| Crystal | Symmetry | Case | Theory | Result |
|---|---|---|---|---|
| SnSiO4 | Cmmm | +1% uniaxial strain along [001] | DFT (PBE) | ΔE vs. the undeformed cell 1.020 meV atom⁻¹; uniaxial normal stress (compression negative) 3.346 GPa |
| PdRuCo$_{8}$ | #10 | (010) plane strained biaxially by -2% | MACE-MPA-0 (machine-learned potential) | ΔE vs. the undeformed cell 11.58 meV atom⁻¹; average in-plane normal stress (+ tensile, − compressive) -8.076 GPa |